Computed values

| Compound | Case | Theory | Hydrogen uptake in atoms per formula unit |
|---|---|---|---|
| indium vanadate-I | element: H | the filling of voids (r2SCAN) | 0.5 |